At the r²SCAN level, P_i in W (Pm-3n) (lowest-energy site, P coordinated by 5 W) shows a shortest phosphorus-tungsten distance of 2.23 angstrom and a distance from P to the nearest ideal W lattice site of 1.79 angstrom.